With GGA-PBE, we obtain for V2TaNbO8 (Immm) (spins ferromagnetic) a density of states within about 0.4 eV of the Fermi energy of 0.513 states/eV per atom, a DOS spin polarization near EF of 87.66 % and a maximum atom-resolved spin moment of 1.677 μ_B.